First-principles data

Task: estimate the HSE06 hybrid DFT result for a vacancy–vacancy defect pair (VO–VO) in alpha-Al2O3 (charge +1, spin 1/2, about Ci symmetry, nucleus: O with 4 Al at 1.83 to 2.01 Å, 3.57 Å from the atom with the most spin, mean of 2 alike).
Answer: net p-electron spin within the atom's projector augmented-wave sphere 0.007 electrons

Q: What does HSE06 hybrid DFT give for interstitial C in monoclinic HfO2 in P21/c (charge -1, spin 1/2, about C1 symmetry, nucleus: O with 1 C at 1.43 Å and 3 Hf at 2.10 to 2.28 Å, 1.43 Å from the atom with the most spin) (remark: this charge is never the stable one)?
A: The net p-electron spin within the atom's projector augmented-wave sphere is 0.107 electrons.

Q: What does HSE06 hybrid DFT give for a Ge–H defect pair (Ge_Si–H_i) in α-quartz SiO2 in P3221 (charge 0, spin 1/2, about C1 symmetry, nucleus: O with 2 Si at 1.61 to 1.62 Å, 3.25 Å from the atom with the most spin) (remark: this charge is never the stable one)?
A: The net p-electron spin within the atom's projector augmented-wave sphere is 0.005 electrons.

Task: estimate the HSE06 hybrid DFT result for B on Si's site next to a vacancy of N in β-Si3N4 in P63/m (charge -1, spin 1/2, on the N site with 3 Si at a mean 1.73 Å, about Cs symmetry, nucleus: N with 3 Si at 1.70 to 1.83 Å, 1.83 Å from the atom with the most spin) (remark: this charge is never the stable one).
Answer: net p-electron spin within the atom's projector augmented-wave sphere 0.042 electrons